DFT results

Task: estimate the HSE06 result for rhombohedral BaPtS6 (space group R-3).
Answer: computed band gap 1.6 eV

Task: estimate the r2SCAN result for trigonal SnSiP (space group P-3m1).
Answer: Fermi velocity (RMS average) 9.88 10⁵ m/s and ħω_p,max − ħω_p,min (r²SCAN) 5.21 eV

Task: estimate the r2SCAN+rVV10 result for orthorhombic Ni4Bi13I6 (space group Immm).
Answer: ħω_p (largest principal component) 4.08 eV and largest minus smallest principal plasma frequency 3.59 eV

Q: What does r2SCAN+rVV10 give for Fr4CdP2 (space group R-3m)?
A: The enthalpy of formation is -0.4 eV atom⁻¹.

Q: What does r2SCAN give for perovskite HoScO3?
A: The shear modulus G is 90 GPa and the Young's modulus E is 232 GPa.

Q: What does r2SCAN give for K3Cu3N2 (space group R-3m)?
A: The electronic contribution to the dielectric constant from r2SCAN is 6.18.

Q: What does r2SCAN give for BeThB2O6 (space group P21)?
A: The total magnetic moment per atom is 0.0 μB/atom.

Q: What does rev-vdW-DF2 give for tetragonal Na2ReNCl4 (space group P4mm)?
A: The volume per atom is 23 Å³ per atom.